FeMo2Te4 (P1) was studied in r²SCAN+rVV10, where its log moment slope with log volume equals 0.60 and its hydrostatic bulk modulus equals 41.0 GPa. Y<sub>2</sub>InNpO<sub>8</sub> (Cmmm, orthorhombic) was studied in r²SCAN shifted to the HSE06 gap, where its refractive index at 589 nm (along a) equals 2.19, its refractive index at 589 nm (along b) equals 2.09 and its refractive index at 589 nm (along c) equals 2.25. Within r²SCAN+rVV10, C8H2Mn2O6 (R-3) is found to have a mean Bader charge (Mn) of 1.55 e, a mean Bader charge (H) of 0.10 e, a mean Bader charge (C) of 0.56 e and a mean Bader charge (O) of -1.30 e. Within r²SCAN, AgZn<sub>7</sub>Al<sub>12</sub> (R-3, rhombohedral) is found to have a volume of 16 Å³/atom. Sr<sub>2</sub>AuSb<sub>2</sub> (C2/m, monoclinic) was studied in r²SCAN+rVV10, where its states at the Fermi level per eV per atom of its element (Sr 4d) equals 0.058, its states at the Fermi level per eV per atom of its element (Au 5d) equals 0.014, its states at the Fermi level per eV per atom of its element (Sb 5s) equals 0.012 and its states at the Fermi level per eV per atom of its element (Sb 5p) equals 0.056. Ca<sub>9</sub>Bi<sub>3</sub>N<sub>2</sub> (P-3m1, trigonal) was studied in r²SCAN+rVV10, where its interband ε2 (3 eV) equals 11 and its interband ε2 (5 eV) equals 8.0. Sr<sub>3</sub>Cu<sub>2</sub>Si<sub>2</sub> (C2/m, monoclinic) was studied in r²SCAN, where its field gradient Vzz (Cu) equals 8.61 ×10²¹ V/m², its field gradient's asymmetry (Cu) equals 0.46, its quadrupole coupling size (Cu) equals 45.8 MHz, its highest NQR line (Cu) equals 23.7 MHz, its field gradient Vzz (Si) equals 2.29 ×10²¹ V/m² and its field gradient's asymmetry (Si) equals 0.21. RbHg(OCN)<sub>3</sub> (Pnma, orthorhombic) was studied in r²SCAN shifted to the HSE06 gap, where its refractive index at long wavelengths equals 1.66, its electronic permittivity equals 2.77, its refractive index at 589 nm equals 1.69, its birefringence at long wavelengths equals 0.303, its birefringence at 589 nm equals 0.324 and its Abbe number equals 37. Within r²SCAN+rVV10, cubic perovskite rubidium lead trichloride is found to have an elastic constant (C11) of 62.8 GPa, an elastic constant (C12) of 7.6 GPa and an elastic constant (C44) of 4.1 GPa. Within r²SCAN, La<sub>3</sub>CuGa<sub>3</sub>Ge<sub>2</sub> (P-62m, hexagonal) is found to have an electrons per atom (filled shells, La 5d) of 2.2, a band centre from the Fermi level (filled shells, La 5d) of -2.36 eV, an electrons per atom (filled shells, La 4f) of 0.2, a band centre from the Fermi level (filled shells, La 4f) of -1.68 eV, an electrons per atom (filled shells, Cu 3d) of 9.6 and a band centre from the Fermi level (filled shells, Cu 3d) of -3.37 eV. K<sub>3</sub>CeNp<sub>3</sub>S<sub>8</sub> (R-3m, rhombohedral) was studied in HSE, where its calculated band gap equals 0.0 eV. Within r²SCAN, Fe6IrPt (P4/mmm) is found to have a nearest neighbours (Fe–Ir) of 2.54 Å, a nearest neighbours (Fe–Fe) of 2.56 Å and a nearest neighbours (Fe–Pt) of 2.57 Å. HoRhSi (Pnma, orthorhombic) was studied in r²SCAN, where its resistivity times mean free path along worst axis equals 27.8 ×10⁻¹⁶ Ω m². K<sub>4</sub>P<sub>2</sub>S<sub>6</sub> (P2<sub>1</sub>/c, monoclinic) was studied in HSE, where its calculated band gap equals 4.1 eV. ZnCoFe<sub>4</sub>O<sub>8</sub> (R3m, rhombohedral) was studied in r²SCAN+U, where its other spins edge below the valence band top equals 0.54 eV and its other spins edge above the conduction band bottom equals 0.37 eV. ScZrNi2Sn2 (R3m) was studied in r²SCAN, where its states at the Fermi level equals 0.59 per eV per atom.